As measured, AgOCN (P21/m) has a density of 4 g/cm³ (cyanate). r²SCAN+rVV10 gives AgOCN [P2₁/m] a ρ of 4.44 g/cm3, a signed distance to the hull of all other phases (positive above) of 241 meV/atom and a cohesive energy per atom of 4.92 eV per atom. r²SCAN predicts that Bi₄SnCd₃Na₂ [Cm] (no spin) has a ρ of 7.03 g/cm3, a cohesive energy per atom of 1.94 eV per atom and a density of states at the Fermi energy of 0.196 per eV per atom. PBE gives TlCoK₂H₆ [Fm3̄m] a ρ of 4.26 g/cm3, a signed distance to the hull of all other phases (positive above) of -27 meV/atom and a cohesive energy per atom of 2.35 eV per atom. r²SCAN predicts that BeIr₂Si [Fm3̄m] has a ρ of 14.78 g/cm3, a signed distance to the hull of all other phases (positive above) of 64 meV/atom and a density of states at the Fermi energy of 0.27 per eV per atom. r²SCAN predicts that BiAgCa [P6̄2m] has a ρ of 7.47 g/cm3, a signed distance to the hull of all other phases (positive above) of -24 meV/atom and a density of states at the Fermi energy of 0.00 per eV per atom. r²SCAN gives InSc₂H₂ [I4/mmm] a ρ of 4.86 g/cm3, a signed distance to the hull of all other phases (positive above) of -29 meV/atom, a cohesive energy per atom of 3.72 eV per atom and a density of states at the Fermi energy of 0.28 per eV per atom. As measured, CaCl2 (Pnnm) has a density of 2.15 g/cm³ (hydrophilite) and a cohesive energy of 290 kcal/mol (total bonding energy per mole of formula units). r²SCAN+rVV10 predicts that hydrophilite (CaCl₂) has a ρ of 2.24 g/cm3, a signed distance to the hull of all other phases (positive above) of 10 meV/atom and a cohesive energy per atom of 4.41 eV per atom. r²SCAN+rVV10 gives HgK₄P₂ [R3̄m] a ρ of 2.84 g/cm3, a signed distance to the hull of all other phases (positive above) of -52 meV/atom and a cohesive energy per atom of 2.13 eV per atom. r²SCAN gives InPd₃Li [Pm3̄m] a ρ of 9.37 g/cm3, a signed distance to the hull of all other phases (positive above) of 438 meV/atom and a density of states at the Fermi energy of 0.14 per eV per atom. rev-vdW-DF2 gives SrSiH₆ [R3̄m] a ρ of 2.61 g/cm3. r²SCAN predicts that Lu₅BCF [P3̄m1] has a ρ of 9.82 g/cm3, a cohesive energy per atom of 5.56 eV per atom and a density of states at the Fermi energy of 0.402 per eV per atom. r²SCAN predicts that Mg₃B₁₆ [Pm] has a ρ of 2.30 g/cm3, a cohesive energy per atom of 5.52 eV per atom and a density of states at the Fermi energy of 0.067 per eV per atom. r²SCAN gives RbScPb [P4/nmm] a ρ of 4.94 g/cm3, a signed distance to the hull of all other phases (positive above) of 15 meV/atom and a cohesive energy per atom of 2.93 eV per atom. r²SCAN gives IrCr [P4/mmm] a ρ of 14.90 g/cm3, a signed distance to the hull of all other phases (positive above) of 10 meV/atom, a cohesive energy per atom of 5.55 eV per atom and a density of states at the Fermi energy of 1.31 per eV per atom. r²SCAN predicts that Cu₈Li₁₅Si₈ [F4̄3m] has a ρ of 3.60 g/cm3, a signed distance to the hull of all other phases (positive above) of 24 meV/atom, a cohesive energy per atom of 3.23 eV per atom and a density of states at the Fermi energy of 0.26 per eV per atom. r²SCAN+rVV10 gives Sn₂OsZr₅ [I4/mcm] a ρ of 8.41 g/cm3, a cohesive energy per atom of 6.24 eV per atom and a density of states at the Fermi energy of 0.908 per eV per atom. r²SCAN gives ZnCN₂ [I4̄m2] a ρ of 3.37 g/cm3, a signed distance to the hull of all other phases (positive above) of 5 meV/atom and a cohesive energy per atom of 4.81 eV per atom. r²SCAN+rVV10 gives GaHgAgSe₃ [C222₁] a ρ of 6.72 g/cm3, a signed distance to the hull of all other phases (positive above) of 4 meV/atom and a cohesive energy per atom of 2.93 eV per atom. r²SCAN predicts that CsNb2HO5 [Imm2] (no spin) has a ρ of 4.57 g/cm3 and a cohesive energy per atom of 5.76 eV per atom. r²SCAN+rVV10 predicts that AuScGe [P6₃mc] has a ρ of 9.45 g/cm3, a signed distance to the hull of all other phases (positive above) of -51 meV/atom, a cohesive energy per atom of 4.82 eV per atom and a density of states at the Fermi energy of 0.15 per eV per atom. r²SCAN gives PtK₂C₆Sb₂ [P3̄m1] a ρ of 4.79 g/cm3, a signed distance to the hull of all other phases (positive above) of 19 meV/atom, a cohesive energy per atom of 5.54 eV per atom and a density of states at the Fermi energy of 0.32 per eV per atom. r²SCAN gives Be₅NiCo₂ [I4/mmm] a ρ of 5.49 g/cm3, a cohesive energy per atom of 4.41 eV per atom and a density of states at the Fermi energy of 0.286 per eV per atom. r²SCAN predicts that IrAc [Pnma] has a ρ of 13.19 g/cm3, a signed distance to the hull of all other phases (positive above) of 40 meV/atom, a cohesive energy per atom of 5.94 eV per atom and a density of states at the Fermi energy of 0.32 per eV per atom. r²SCAN gives PtSbAs [P2₁3] a ρ of 10.61 g/cm3, a signed distance to the hull of all other phases (positive above) of 19 meV/atom and a cohesive energy per atom of 4.24 eV per atom.